First-principles data

At the DFT (r2SCAN) level, one impact of a neutral 15 eV He atom on bare W(100) surface (incident along the normal, on a line that passes 0.42 Å from W at the top and 1.76 Å from W 1.5 Å below the top, slab at 0 K, at the moment of the greatest force on the projectile) (remark: not checked against measurements; one trajectory, not a mean) shows a PE vs. resting slab + distant projectile of 13.16 eV. According to PBEsol on r2SCAN geometries, one impact of a neutral 25 eV Ar atom on Cl-passivated 2×1 Si(100) surface with each dimer atom capped by a single Cl (incident along the normal, aimed at a point 0.1 Å from the middle of the widest gap between the top atoms, on a line that passes 1.90 Å from Si 1.2 Å below the top and 0.15 Å from Si 2.5 Å below the top, slab at 0 K, at the moment of the greatest force on the projectile) (remark: not checked against measurements; one trajectory, not a mean) has a PE vs. resting slab + distant projectile of 12.91 eV.